{"compound": "orthorhombic HfTa3Si4", "space_group": "Pmm2, orthorhombic", "method": "optB88-vdW", "DOS near EF (about ±0.2 eV) [states/eV per atom]": 0.445}
{"compound": "tetragonal Ba3La2Bi3", "space_group": "P-4m2, tetragonal", "method": "PBE", "DOS near EF (about ±0.2 eV) [states/eV per atom]": 1.226}
{"compound": "hexagonal WPb2", "space_group": "P6222, hexagonal", "method": "PBE", "DOS near EF (about ±0.2 eV) [states/eV per atom]": 0.700}
{"compound": "B11 TiAg", "system": "+1.5% uniaxial strain along [001]", "method": "PBEsol", "DOS near EF (about ±0.2 eV) [states/eV per atom]": 0.540, "Fermi velocity averaged over the Fermi surface [10⁵ m/s]": 3.294, "energy relative to the unstrained structure [meV per atom]": 0.974, "applied uniaxial stress (σ > 0 for tension) [GPa]": 1.255}
{"compound": "monoclinic Ag2Ni3Sn2", "space_group": "C2/m, monoclinic", "system": "-3.6% biaxial strain in the (001) plane, other dimensions held", "method": "PBEsol", "DOS near EF (about ±0.2 eV) [states/eV per atom]": 0.567, "energy relative to the unstrained structure [meV per atom]": 34.05, "mean biaxial stress (tension positive) [GPa]": -9.876}
{"compound": "CoPtBr4", "system": "two-dimensional (2D) nanosheet", "method": "PBEsol", "DOS near EF (about ±0.2 eV) [states/eV per atom]": 1.207, "electron spin polarization in an energy window around EF [%]": -39.39, "maximum atom-resolved spin moment [μ_B]": 2.227}
{"compound": "rhombohedral Hf3CN", "space_group": "R-3, rhombohedral", "method": "SCAN", "DOS near EF (about ±0.2 eV) [states/eV per atom]": 0.622}
{"compound": "trigonal SnSi3C2Ge2", "space_group": "P3m1, trigonal", "method": "SCAN", "DOS near EF (about ±0.2 eV) [states/eV per atom]": 0.178}